{"compound": "Ba6Sr8Ni", "space_group": "R-3", "system": "(11-20) slab, 11.3-Å-thick slab", "method": "HSE06", "calculated band-gap energy [eV]": 0.00}
{"compound": "Zn5S2SeTe2", "space_group": "I-4m2", "system": "(100) slab, 6.1-Å-thick slab", "method": "r2SCAN", "calculated minimum vertical band gap [eV]": 1.688}
{"compound": "TaPt", "space_group": "Pmma", "method": "PBEsol", "density of electronic states g(E) within roughly 0.4 eV on either side of the Fermi level [states/eV per atom]": 0.744}
{"compound": "ZrTa2C3", "space_group": "C2/c", "system": "(010) slab, 4.8-Å-thick slab", "method": "r2SCAN+rVV10+SOC", "work function Φ [eV]": 3.51}
{"compound": "PbSn4STe4", "space_group": "I4/mmm", "system": "Sb substituting for Sn (next to 6 Te), 12.5% Sb", "method": "rev-vdW-DF2", "calculated electronic gap between occupied and empty levels [eV]": 0.000}
{"compound": "Fe4ZnGa", "space_group": "C2/m", "method": "PBEsol", "compression modulus [GPa]": 181}
{"compound": "ScHfPt", "space_group": "Pnma", "method": "HSE06", "density of electronic states g(E) within roughly 0.4 eV on either side of the Fermi level [states/eV per atom]": 0.414}
{"compound": "Mn3PtN", "space_group": "P-4m2", "system": "neutral Pt_Mn defect (site 2 of 2), 40-atom host supercell, chemical potentials taken from the elemental phases", "method": "HSE06", "remark": "doubtful: it includes the strain energy of another functional's geometry", "formation energy [eV]": 0.56}
{"compound": "Ca6O5F", "space_group": "C2/m", "system": "(010) slab, 5.1-Å-thick slab", "method": "HISS", "calculated band-gap energy [eV]": 0.00}
{"compound": "SrAsH", "space_group": "P21/m", "system": "Si_As defect, 1/16 substitution", "method": "HSE06", "remark": "doubtful", "calculated widest gap in the density of states around EF [eV]": 0.553}
{"compound": "Ba6AgN", "space_group": "R-3", "system": "neutral N vacancy, 32-atom cell", "method": "PBEsol", "mean radial shift ⟨Δr⟩ of the defect's first neighbours (negative if inward) [Å]": 0.297, "maximum host-atom displacement Δr_max [Å]": 0.307}
{"compound": "Ir2ZnAl", "system": "thin film exposing the (110) face, approximately 13 Å thick, with Sc on the outermost Ir sites", "method": "r2SCAN", "remark": "doubtful", "density of electronic states g(E) within roughly 0.2 eV on either side of the Fermi level [states/eV per atom]": 0.496}
{"compound": "V3Ru", "space_group": "Cmcm", "system": "(001) slab, 8.4-Å-thick slab", "method": "vdW-DF3-opt1", "work function Φ [eV]": 4.84}
{"compound": "Fe3Pt2Pd", "space_group": "P2/m", "system": "(001) slab, 19.6-Å-thick slab", "method": "r2SCAN", "remark": "doubtful: it includes the strain energy of another functional's geometry", "specific surface energy [J m-2]": 1.80}
{"compound": "Zn4AlIn3N4O4", "space_group": "P1", "method": "MACE-MPA-0 (machine-learned potential)", "formation energy per atom [eV atom⁻¹]": -0.94}
{"compound": "In5AlAs6", "space_group": "Pm", "system": "neutral Vac_In defect (site 4 of 5), 24-atom host supercell, chemical potentials taken from the elemental phases", "method": "PBEsol+D3(BJ)", "remark": "doubtful: it includes the strain energy of another functional's geometry", "formation energy [eV]": 3.54}
{"compound": "WPt5", "space_group": "Cmmm", "system": "(010) slab, 5.9-Å-thick slab", "method": "HSE12s", "calculated band-gap energy [eV]": 0.00}
{"compound": "CdSnP2 chalcopyrite", "system": "Mo_Sn defect, 1/8 substitution", "method": "r2SCAN", "unit cell dimension a [Å]": 5.916, "c-axis length [Å]": 11.53, "mean dopant-site bond length (CN = 4) [Å]": 2.370, "relative change in mean atomic volume [%]": -1.174}
{"compound": "Pt3Ge2Si2", "space_group": "C2/m", "system": "(001) slab, 14.9-Å-thick slab", "method": "r2SCAN", "average nearest-neighbor distance ⟨dNN⟩ [Å]": 2.438, "film thickness (nucleus to nucleus) [Å]": 13.39, "shortest interatomic distance [Å]": 2.394}
{"compound": "HfTiCu", "space_group": "I4mm", "method": "r2SCAN", "formation energy per atom [eV atom⁻¹]": -0.12}
{"compound": "HfZrSeTe3", "space_group": "Cm", "method": "SCAN+rVV10", "remark": "doubtful: it includes the strain energy of another functional's geometry", "formation energy per atom [eV atom⁻¹]": -1.05}
{"compound": "K2SnBr4", "space_group": "C2/m", "system": "(100) slab, 12.4-Å-thick slab", "method": "PBEsol", "specific surface energy [J m-2]": 0.12}
{"compound": "IrNi", "space_group": "Pmmn", "method": "revTPSS", "calculated band-gap energy [eV]": 0.00}
{"compound": "Zn4HgSeTe4", "space_group": "Cm", "method": "PBEsol", "atomic volume [Å3/atom]": 27.9}
{"compound": "Sn3S2Se4", "space_group": "P-3m1", "system": "Cl_S defect, 1/8 substitution", "method": "r2SCAN+D3(BJ)", "unit cell dimension a [Å]": 3.784, "c-axis length [Å]": 18.50, "mean dopant-site bond length (CN = 3) [Å]": 2.784, "relative change in mean atomic volume [%]": 0.803}
{"compound": "Sn2AsTe", "space_group": "R3m", "system": "(11-20) slab, 6.1-Å-thick slab", "method": "HSE06", "work function Φ [eV]": 4.74}
{"compound": "Ag2Ga2STe3", "space_group": "C2", "method": "HSE06", "atomic volume [Å3/atom]": 28.3}
{"compound": "Ta3WMo2", "space_group": "Cmmm", "method": "HSE06", "calculated band-gap energy [eV]": 0.00}
{"compound": "CdZn3S2Te2", "space_group": "P3m1", "system": "(11-20) surface, 4.1 Å film", "method": "PBEsol", "specific surface energy [J m-2]": 0.26}
{"compound": "W2P3", "space_group": "C2/m", "system": "As_P defect (site 1 of 3), 1/18 substitution", "method": "r2SCAN", "substitutional energy [eV]": 0.59}
{"compound": "Pb4S2SeTe", "space_group": "C2/m", "system": "(100) slab, 7.0-Å-thick slab", "method": "LDA", "EA [eV]": 4.88}
{"compound": "Cd2Si2As3P", "space_group": "C2", "method": "HSE06", "harmonic mean of the directional hole effective masses [m_0]": 0.206}